First-principles data

amorphous In-Zn oxide (In:Zn = 1:3), Zn atom (bonded to 4 O; 3.46 Å from the defect) at interstitial H (charge -1; as a hydroxyl; nearest metals Zn at 2.4 Å, Zn at 2.4 Å, In at 2.5 Å, In at 2.6 Å and Zn at 3.4 Å) / LAK on r²SCAN geometries (remark: such values missed their lab check; a learned potential made the glass; it may ionize in a larger cell; metals trap two of the electrons, and in HSE06 such forms are almost never as stable as charge +1) / ⁶⁷Zn NQCC (C_Q) 27.4 MHz
low-density amorphous structure of InGaZnO4 at 4.75 grams per cubic centimetre, Zn atom (bonded to 4 O at 1.87 to 2.42 Å), defect-free, melt-quenched sample 7 / r²SCAN with semicore states (remark: such values missed their lab check; a learned potential made the glass) / ⁶⁷Zn NQCC (C_Q) 50.5 MHz
amorphous indium gallium zinc oxide with an atomic ratio of In:Ga:Zn = 1:1:4, Zn atom (bonded to 4 O; 3.58 Å from the defect) at an O vacancy (charge 0; the missing O was bonded to 1 In, 1 Ga and 1 Zn; nearest metals Ga at 1.4 Å, In at 1.8 Å, Zn at 2.5 Å, In at 3.5 Å and In at 3.5 Å) / HSE06 on r²SCAN geometries (remark: such values missed their lab check; a learned potential made the glass) / ⁶⁷Zn NQCC (C_Q) 25.2 MHz
amorphous In-Ga-Zn oxide (In:Ga:Zn = 1:1:2), Zn atom (bonded to 5 O at 1.92 to 2.23 Å), defect-free, quenched sample 2 / r²SCAN (remark: such values missed their lab check; a learned potential made the glass) / ⁶⁷Zn NQCC (C_Q) -18.0 MHz / EFG asymmetry parameter η 0.59
amorphous In-Zn oxide (In:Zn = 1:1), Zn atom (bonded to 4 O and 1 H; to 4 O without the defect; 2.01 Å from the defect) at interstitial H (charge -1; as H on metal; nearest metals Zn at 1.8 Å, In at 1.9 Å, Zn at 2.0 Å, Zn at 3.0 Å and In at 3.1 Å) / LAK on r²SCAN geometries (remark: such values missed their lab check; a learned potential made the glass; it may ionize in a larger cell; usually not the lowest form at this charge) / ⁶⁷Zn NQCC (C_Q) -7.7 MHz